Calculated properties

Task: estimate the PBEsol result for CuV2O6 (P-1).
Answer: nearest-neighbor distance averaged over all atoms 1.735 Å

Task: estimate the PBEsol result for LaMnP2 (R-3m).
Answer: volume per atom 17.7 Å³ per atom